Computed values

We ran DFT (r2SCAN) on HfIrAu (#107) and found that its plasma frequency is 2.60 eV, its rms Fermi velocity is 3.14 ×10⁵ m/s, its resistivity times mean free path is 24.8 ×10⁻¹⁶ Ω m², its lowest plasma frequency is 2.13 eV, its highest plasma frequency is 2.81 eV and its resistivity times mean free path along best axis is 21.7 ×10⁻¹⁶ Ω m².
When Cu2CoSe4 (#12) is calculated with DFT (r2SCAN), the plasma frequency is 3.58 eV, the rms Fermi velocity is 4.39 ×10⁵ m/s, the resistivity times mean free path is 17.5 ×10⁻¹⁶ Ω m², the lowest plasma frequency is 2.90 eV, the highest plasma frequency is 4.08 eV and the resistivity times mean free path along best axis is 13.9 ×10⁻¹⁶ Ω m².
We ran DFT (r2SCAN) on Cu4Au5Ga2 (#12) and found that its plasma frequency is 6.38 eV, its rms Fermi velocity is 9.21 ×10⁵ m/s, its resistivity times mean free path is 11.6 ×10⁻¹⁶ Ω m², its lowest plasma frequency is 6.13 eV, its highest plasma frequency is 6.51 eV and its resistivity times mean free path along best axis is 10.9 ×10⁻¹⁶ Ω m².
When TaNbRuRh (#119) is calculated with DFT (r2SCAN), the plasma frequency is 6.80 eV, the rms Fermi velocity is 5.25 ×10⁵ m/s, the resistivity times mean free path is 6.07 ×10⁻¹⁶ Ω m², the lowest plasma frequency is 6.18 eV, the highest plasma frequency is 7.10 eV and the resistivity times mean free path along best axis is 5.75 ×10⁻¹⁶ Ω m².